r²SCAN run on Mo2C [Pbcn], interstitial F, another low site, F next to 6 Mo and 5 C, 1.87 Å from the nearest ideal Mo site finished: shortest F-Mo interatomic distance = 2.21 Å, shortest F-C interatomic distance = 2.44 Å